## CrNiF₄ (Cmmm)
r2SCAN+U results
net magnetic moment μ: 0.33 Bohr magnetons per atom

## SrBaSb₂As (Fmmm)
PBE results
net magnetic moment μ: 0.00 Bohr magnetons per atom

## OsV₂Sc (Fm3̄m)
r²SCAN results
net magnetic moment μ: 0.73 Bohr magnetons per atom

## CuMnNdGe₂ (I4̄m2)
r²SCAN results
remark: 4f moments left out
net magnetic moment μ: 0.77 Bohr magnetons per atom

## AlNaSe₂ (I4/mcm)
PBE results
net magnetic moment μ: 0.00 Bohr magnetons per atom

## SnBaCl₆ (P6₃/m)
r2SCAN+rVV10 results
net magnetic moment μ: 0.00 Bohr magnetons per atom

## Ba₂SiSe₄ (P2₁/m)
HSEsol results
net magnetic moment μ: 0.00 Bohr magnetons per atom

## RhLa (Fm3̄m)
PBE results
net magnetic moment μ: 0.00 Bohr magnetons per atom